We ran transition-state theory on HSE06-D3(BJ)//r²SCAN+rVV10 on MoCl5 adsorbed on a full inhibitor layer of aniline (bound by aniline → C6H6N* + H*; 1.4 per nm²) on dried a-SiO₂ with strained, exposed Si sites and 1.4 free OH/nm² (A = 1.45 nm², P = 10 Pa) (remark: not checked against measurements; one patch of a glass that a learned potential made; the slab has a lower form; with estimated vibrations) and found that its log10 of the equilibrium fractional coverage by the intact molecule, ignoring reactions (400 °C) is -6.2. We ran transition-state theory on HSE06-D3(BJ)//r²SCAN+rVV10 on H2O adsorbed on a full inhibitor layer of trichloro(propyl)silane (bound by Si(nPr)Cl3 + H* → SiC3H7Cl2* + HCl; 2.6 per nm²) on amorphous Si3N4 with 4.3 NH2 and 4.3 NH per nm² (1.16 nm² cell, gas at 10 Pa) (remark: r2SCAN+rVV10 missed its lab check on layers' densities and losses; one patch of a glass that a learned potential made; the slab has a lower form) and found that its log10 of the equilibrium fractional coverage by the intact molecule, ignoring reactions (250 °C) is -8.4. We ran transition-state theory on rev-vdW-DF2//r²SCAN+rVV10 on benzenethiol adsorbed on bare W(110) (1.13 nm² cell, gas at 10 Pa) (remark: this method missed its lab check on desorption) and found that its log10 of the equilibrium fractional coverage by the intact molecule, ignoring reactions (250 °C) is 0.0.